Calculated properties

crystal; case; theory; remark; result
amorphous HfO₂ surface with an OH density of 6.7 nm⁻²; "reaction [C4H7O2]* + HfCl4 → Cl* + [C4H7O2]HfCl3* at a full inhibitor layer of butanoic acid (bound by nPrCOOH + OH* → C4H7O2* + H2O; 5.0 per nm²), surface cell area 1.19 nm², p = 10 Pa"; transition-state theory on rev-vdW-DF2//r2SCAN+rVV10; "not checked against measurements; a higher saddle may lie on the way; an unconfirmed saddle; in the adsorbed product the ligand only bridges to the surface; one patch of a glass that a learned potential made; the product can fall back, so it assumes a further step that takes 1 s; with estimated vibrations"; "log10 of the site-normalised net rate (s⁻¹) at 150 °C, parallel reactions not considered -15.7; log10 of the site-normalised net rate (s⁻¹) at 250 °C, parallel reactions not considered -15.3; log10 of the site-normalised net rate (s⁻¹) at 350 °C, parallel reactions not considered -15.0"
bare TiN(100); "diethylzinc adsorbed on a full inhibitor layer of butanethiol (bound by BuSH → C4H9S* + ½ H2; 5.6 per nm²), 1.78 nm² cell, gas at 10 Pa"; transition-state theory on rev-vdW-DF2//r2SCAN+rVV10; "not checked against measurements; its electronic state is in doubt; the reference layer relaxed to a lower form; with estimated vibrations"; log₁₀ of the equilibrium fractional surface coverage of the undissociated molecule at 250 °C, reactions excluded -10.7